Task: estimate the HISS result for the point defect Zn_Si in β-carborundum (net spin 3 μB at charge +1 and 2 μB at charge 0) (remark: such values missed their lab check).
Answer: Eem^vert (e⁻ capture, initial q = +1) 1.79 eV, vertical photoionisation energy for electron release from charge state 0 2.61 eV, classical (Franck-Condon) emission energy for radiative hole capture at charge 0 0.14 eV and vertical optical ionization energy, hole to the valence band, initial charge state +1 0.96 eV

Task: estimate the r2SCAN-D4/SMD//B3LYP-D4 result for HF2⁻ attack on the Ge-Ge bond of Ge(OH)-Ge in water, at a corner site of a ten-atom Ge cluster capped with H that models a Ge(111) surface (3 further explicit waters, etchant at 1 mol/L, associative path) (remark: this method missed its lab check; the change with temperature is unreliable; ωB97M-V's barriers for Ge and SiGe are far above those from measured etch rates).
Answer: per-bond log10 TST rate (rate in s⁻¹) for 1 M etchant at T = 80 °C -6.8